Computed values

Formula	Space group	Case	Theory	Result
Mo2Ta2SSe7	P3m1, #156	neutral Ta vacancy (VTa) (next to 3 S and 3 Se), 36-atom cell	DFT (PBEsol)	density of states within about 0.4 eV of the Fermi level 0.281 states/eV per atom
Fe6CoPt	P4/mmm	-	DFT (PBEsol)	density of states within about 0.4 eV of the Fermi level 0.785 states/eV per atom; spin polarisation near the Fermi level -34.29 %; largest spin moment on one atom 2.696 μB
MoTaSSe3	P3m1, #156	Cl replacing S (ClS), 1 in 4	optB88-vdW	density of states within about 0.4 eV of the Fermi level 0.272 states/eV per atom
hafnium tantalum carbide (Hf3Ta5C5)	Cm, #8	-	WC	density of states within about 0.4 eV of the Fermi level 0.398 states/eV per atom
zirconium niobium nitride (ZrNbN2)	P-6m2, #187	neutral Nb vacancy (VNb), 36-atom cell	r2SCAN meta-GGA	density of states within about 0.4 eV of the Fermi level 0.364 states/eV per atom
cubic Laves phase Pt2Ca	-	Cu replacing Pt (CuPt), 1 in 16	r2SCAN meta-GGA	density of states within about 0.4 eV of the Fermi level 0.553 states/eV per atom
Mo3ReS4Te4	Pm	neutral Te vacancy (site 2 of 4), 24-atom cell	DFT-LDA	density of states within about 0.4 eV of the Fermi level 0.233 states/eV per atom
NbSi2C3	P3m1, #156	neutral Si vacancy (VSi) (site 2 of 2), 24-atom cell	DFT (PBE)	density of states within about 0.4 eV of the Fermi level 0.273 states/eV per atom
orthorhombic PtSi	Pnma	-	optB86b-vdW	density of states within about 0.4 eV of the Fermi level 0.253 states/eV per atom
tellurium	P4/mmm, #123	substitutional Se impurity (SeTe) (site 1 of 2), 3.12% Se	DFT (PBEsol)	density of states within about 0.4 eV of the Fermi level 0.587 states/eV per atom
MoNi	P4/mmm	W substituting for Mo, under +1.6% of biaxial strain in the (001) plane, 6.25% W	DFT (PBEsol)	density of states within about 0.4 eV of the Fermi level 1.016 states/eV per atom
yttrium scandium indium nitride (YScIn2N4)	P4/mmm, #123	-	DFT (PBEsol)	density of states within about 0.4 eV of the Fermi level 0.021 states/eV per atom